Computed values

formula & symmetry & system & method & remark & result & measured \\
\hline
C$_{2}$HfSi & P6$_{3}$mc, No. 186 & neutral Si on the C site (next to 3 Hf and 1 Si), 32-atom supercell, referenced to the pure elements & GGA-PBEsol & - & energy of formation 4.22 eV & - \\
BaS & P63/mmc & (11-20) surface, 10.9 Å film & WC & doubtful: it includes the strain energy of another functional's geometry & surface energy 0.69 J m-2 & - \\
Ga3PAsSb & P3m1 & (11-20) surface, 6.1 Å film & GGA-PBE & - & calculated min. direct gap 0.367 eV & - \\
LiAgO & P-42m & neutral Li-on-Ag antisite, 24-atom cell & GGA-PBE & - & average nearest-neighbor outward relaxation at the defect site -0.265 Å; largest displacement of a host atom 0.303 Å & - \\
hexagonal close-packed cadmium metal & - & +2% biaxial strain in the (0001) plane & r²SCAN & - & electronic density of states near the Fermi level (within about 0.4 eV) 0.294 states/eV per atom & - \\
wurtzite zinc(II) oxide & P6$_{3}$mc, No. 186 & neutral vacancy on the O sublattice, supercell of 36 atoms, under zinc-rich conditions & GGA-PBE & - & energy of formation 0.87 eV & - \\
Cl$_{8}$Hg$_{3}$S$_{2}$Sb$_{2}$ & C2/m, No. 12 & - & rVV10 & - & compression modulus 28 GPa & - \\
hcp elemental silver & P6$_{3}$/mmc, No. 194 & (11-20) slab, slab thickness = 8.8 Å & PET-OMat-S (machine-learned potential) & - & surface energy 0.83 J m-2 & Ag (Fm-3m): mean surface energy = 1.14 J/m² \\
C$_{2}$NbSi & P3m1, No. 156 & substitutional Mo on the Nb site (site 2 of 2), sublattice concentration 1/8 & PET-OMat-S (machine-learned potential) & - & energy of substitution 0.54 eV & - \\
B1 tin monocarbide & - & - & PBE+SOC & - & electronic density of states near the Fermi level (within about 0.2 eV) 0.411 states/eV per atom; average Fermi velocity 6.540 10⁵ m/s & - \\
N$_{5}$Sc$_{4}$Y & I4/m, No. 87 & - & r²SCAN & - & volume 12.1 A^3/atom & - \\
O$_{8}$SiSn$_{3}$ & C2/m, No. 12 & - & GGA-PBEsol & - & modulus of rigidity (Hill average) 105.6 GPa; E$_{VRH}$ 270.6 GPa & - \\